Calculations on sulvanite-type Cu3TaS4 with r2SCAN+rVV10 yield a formation energy from the elements of -0.69 eV atom⁻¹.

With DFT-PBE, we obtain for YRhP (P-62m) a formation energy from the elements of -1.25 eV atom⁻¹.

Calculations on rock-salt CaSe (Fm-3m) with r2SCAN+rVV10 yield a formation energy from the elements of -2.34 eV atom⁻¹. In the lab, CaSe (Fm-3m) shows a formation enthalpy of -368.2 kJ/mol (B1, 298.15 K).

With DFT (r2SCAN), we obtain for TiAl2 (I41/amd) a formation energy from the elements of -0.47 eV atom⁻¹.

Calculations on PtPb4 (P4/nbm) with DFT-PBE yield a formation energy from the elements of -0.12 eV atom⁻¹.

With DFT (r2SCAN), we obtain for Er5Pt4 (R-3m) a formation energy from the elements of -1.27 eV atom⁻¹.

Calculations on Li4Mg3O5 (R-3m) with BEEF-vdW yield a formation energy from the elements of -2.30 eV atom⁻¹.

With DFT (r2SCAN), we obtain for Zn2PN3 (Cmc21) a formation energy from the elements of -0.55 eV atom⁻¹.